tetragonal LaNiGeSi2 in I4mm, No. 107 was studied in r2SCAN meta-GGA, where its unscreened plasma energy of free electrons equals 4.40 eV, its least unscreened plasma energy over polarisations equals 2.34 eV, its lowest plasmon equals 15.80 eV, its sunlight absorbed by an opaque piece equals 41 %, its daylight through a 10 nm film equals 18 % and its width of hyperbolic range equals 0.00 eV.
Within r2SCAN meta-GGA, Zr2ZnIn3 in Cmmm (remark: metallic, and in good metals electrons carry most of the heat) is found to have a bulk over shear modulus of 1.70, a longitudinal sound speed of 4.65 km/s, a transverse sound speed of 2.67 km/s, a mean sound speed of 2.96 km/s, a Debye temperature of 321 K and a minimum lattice thermal conductivity of 0.73 W/(m K).
orthorhombic Eu2BiVO6 in Cmc21, No. 36 was studied in r2SCAN meta-GGA, where its net magnetic moment equals 1.40 μB/atom.
tetragonal Ca2Pd4GaSn3 in P-4m2, No. 115 was studied in r2SCAN meta-GGA, where its colour CIELAB (L*) equals 87, its colour CIELAB (a*) equals -3, its colour CIELAB (b*) equals 17 and its colour CIELAB (C*) equals 18.
Within r2SCAN+rVV10, trigonal Th2PuSe3 in P-3m1, No. 164 is found to have an electrons per atom (filled shells, Th 6d) of 2.8, an electrons per atom (filled shells, Th 5f) of 0.6, a band centre from the Fermi level (filled shells, Th 5f) of -1.89 eV, an electrons per atom (filled shells, Pu 6d) of 2.1, an electrons per atom (filled shells, Pu 5f) of 5.6 and a band centre from the Fermi level (filled shells, Pu 5f) of -0.82 eV.
monoclinic TlGeAsO4 in P21/m, No. 11 was studied in r2SCAN+rVV10 shifted to the HSE06 gap, where its refractive index at long wavelengths equals 1.91, its electronic permittivity equals 3.64, its refractive index at 589 nm equals 1.96, its birefringence at long wavelengths equals 0.018, its birefringence at 589 nm equals 0.018 and its Abbe number equals 25.
hexagonal PaFeNiH6 in P-6m2, No. 187 was studied in r2SCAN meta-GGA, where its site moments (Pa) equals -0.67 μB, its site moments (Fe) equals 1.50 μB and its site moments (Ni) equals -0.07 μB.
monoclinic RbNp(PO4)2 in C2/m, No. 12 was studied in r2SCAN+U, where its field gradient Vzz (Rb) equals -3.32 ×10²¹ V/m², its field gradient's asymmetry (Rb) equals 0.33, its quadrupole coupling size (Rb) equals 10.7 MHz, its highest NQR line (Rb) equals 5.45 MHz, its field gradient Vzz (P) equals -5.45 ×10²¹ V/m² and its field gradient's asymmetry (P) equals 0.47.
tetragonal NbV2Ir3 in P4/mmm, No. 123 was studied in r2SCAN meta-GGA, where its resistivity times mean free path along worst axis equals 11.9 ×10⁻¹⁶ Ω m² and its spin polarisation of current equals 4 %.
Within r2SCAN meta-GGA, orthorhombic Ti6Pd5Zn in Cmmm, No. 65 is found to have a nearest neighbours (Ti–Pd) of 2.77 Å and a nearest neighbours (Ti–Zn) of 2.79 Å.
orthorhombic Ca3ZnO4 in Pmn21, No. 31 was studied in r2SCAN shifted to the HSE06 gap, where its refractive index at 589 nm (along a) equals 1.84, its refractive index at 589 nm (along b) equals 1.83 and its refractive index at 589 nm (along c) equals 1.81.
Within r2SCAN meta-GGA, tetragonal V5Ni4Pt in P4/mmm, No. 123 is found to have a states at Fermi level with spin-orbit coupling of 0.80 per eV per atom and a cohesive energy with spin-orbit coupling of 4.89 eV/atom.
Within r2SCAN shifted to the HSE06 gap, SrCeS3 in Pnma is found to have a calculated onset above band gap of 0.22 eV, an onset of direct absorption at 10 per μm of 1.88 eV, a direct absorption at 589 nm of 18 per μm and an efficiency of an ideal solar cell 0.5 μm thick by direct absorption of 25.0 %.
trigonal Sc2MgHf2 in P-3m1, No. 164 was studied in r2SCAN meta-GGA, where its electrons per atom (filled shells, Sc 3d) equals 1.9, its band centre from the Fermi level (filled shells, Sc 3d) equals -0.93 eV, its electrons per atom (filled shells, Hf 5d) equals 3.1 and its band centre from the Fermi level (filled shells, Hf 5d) equals -1.50 eV.
rhombohedral Ba9Y2Si6O24 in R-3, No. 148 was studied in r2SCAN meta-GGA, where its formation energy equals -3.33 eV/atom.
orthorhombic BaHf2N3 in Immm, No. 71 was studied in r2SCAN meta-GGA, where its reflectance (450 nm) equals 20 %, its reflectance (550 nm) equals 19 %, its reflectance (633 nm) equals 20 % and its reflectance (650 nm) equals 22 %.